First-principles data

NbTi3Ge2 (space group I4mm) by HSE06 -> D(E) averaged from about 0.2 eV below to about 0.2 eV above EF 0.584 states/eV per atom
TiPt2Ni (space group P4/mmm, #123), at the lattice parameters of ZrPt2Ni by PBEsol (remark: without LO-TO splitting) -> highest phonon wavenumber at q = 0 (without LO–TO splitting) 171 1/cm